First-principles data

β-ZnMoO4 | the Bethe-Salpeter equation (on r2SCAN's bands) | BSE binding energy of the lowest singlet exciton 0.406 eV | exciton singlet–triplet splitting 127.5 meV | lowest bright exciton oscillator strength for optimally polarised light 1.6 per nm³ | total oscillator strength of the lowest bright exciton 0.54 per nm³ | offset above S1 of the lowest singlet exciton that is not optically dark 0.000 meV | first bright exciton energy above S1 0.000 meV
scheelite-type ZrGeO4 | the Bethe-Salpeter equation (on r2SCAN's bands) | BSE binding energy of the lowest singlet exciton 0.725 eV | exciton singlet–triplet splitting 92.8 meV | lowest bright exciton oscillator strength for optimally polarised light 2.6 per nm³ | total oscillator strength of the lowest bright exciton 1.75 per nm³ | offset above S1 of the lowest singlet exciton that is not optically dark 0.000 meV | first bright exciton energy above S1 0.000 meV
BrF3 [Cmc2_1, No. 36] | the Bethe-Salpeter equation (on r2SCAN's bands) | BSE binding energy of the lowest singlet exciton 3.162 eV | exciton singlet–triplet splitting 955.7 meV | lowest bright exciton oscillator strength for optimally polarised light 1.42 per nm³ | total oscillator strength of the lowest bright exciton 0.47 per nm³ | offset above S1 of the lowest singlet exciton that is not optically dark 45 meV | first bright exciton energy above S1 2227 meV
NaRhO2 [P6_3/mmc, No. 194] | the Bethe-Salpeter equation (on r2SCAN's bands) | BSE binding energy of the lowest singlet exciton 0.818 eV | exciton singlet–triplet splitting 393.4 meV | lowest bright exciton oscillator strength for optimally polarised light 2.8 per nm³ | total oscillator strength of the lowest bright exciton 1.87 per nm³ | offset above S1 of the lowest singlet exciton that is not optically dark 415 meV | first bright exciton energy above S1 599 meV
Mg2SnS4 [Pnma] | the Bethe-Salpeter equation (on r2SCAN's bands) | BSE binding energy of the lowest singlet exciton 0.305 eV | lowest bright exciton oscillator strength for optimally polarised light 0.9 per nm³ | total oscillator strength of the lowest bright exciton 0.30 per nm³ | offset above S1 of the lowest singlet exciton that is not optically dark 36 meV | first bright exciton energy above S1 36 meV
Ca3WO6 [R-3, No. 148] | the Bethe-Salpeter equation (on r2SCAN's bands) | BSE binding energy of the lowest singlet exciton 1.602 eV | exciton singlet–triplet splitting 319.1 meV | offset above S1 of the lowest singlet exciton that is not optically dark 439 meV | first bright exciton energy above S1 572 meV
NaBC4N4 [Fd-3m, No. 227], gap: G0W0 | the Bethe-Salpeter equation (on r2SCAN's bands) | BSE binding energy of the lowest singlet exciton 4.634 eV | first bright exciton energy above S1 607 meV | offset above S1 of the lowest singlet exciton that is not optically dark 607 meV | total oscillator strength of the lowest bright exciton 0.26 per nm³ | lowest bright exciton oscillator strength for optimally polarised light 0.3 per nm³ | exciton singlet–triplet splitting 1468.7 meV
cubic perovskite KMgH3 | the Bethe-Salpeter equation (on r2SCAN's bands) | BSE binding energy of the lowest singlet exciton 0.765 eV | exciton singlet–triplet splitting 597.3 meV | lowest bright exciton oscillator strength for optimally polarised light 43.0 per nm³ | total oscillator strength of the lowest bright exciton 43.02 per nm³ | offset above S1 of the lowest singlet exciton that is not optically dark 0.000 meV | first bright exciton energy above S1 0.000 meV